First-principles data

| compound | theory | remark | energy of the sextet relative to the doublet [kJ/mol] |
|---|---|---|---|
| gaseous Mn(MeCp)2 | ωB97M(2)//PBE0-D3(BJ) | a ground state's spin is unsure | 119.9 |
| gaseous Mn(iPrCp)2 | ωB97M(2)//PBE0-D3(BJ) | a ground state's spin is unsure | 118.3 |
| gaseous Mn(C5Me5)2 | r2SCAN-D4//PBE0-D3(BJ) | - | 76.3 |
| gaseous Mn(EtCp)2 | ωB97M(2)//PBE0-D3(BJ) | a ground state's spin is unsure | 118.3 |